barium arsenide Ba<sub>3</sub>As<sub>2</sub> (P-3m1) / PBEsol (remark: doubtful) / cell length c: 6.865 angstrom
Ca<sub>4</sub>AsSeSCl (I-4m2), ε_[100] = -0.5%, uniaxial / r2SCAN / cell length c: 11.86 angstrom / density: 3.155 g/cm³ / nearest-neighbor distance averaged over all atoms: 2.869 angstrom / shortest Se–neighbor distance in the first coordination shell: 2.906 angstrom / longest center-to-vertex distance in the Se coordination polyhedron: 3.042 angstrom / mean ε<sub>trans</sub>: 0.084 %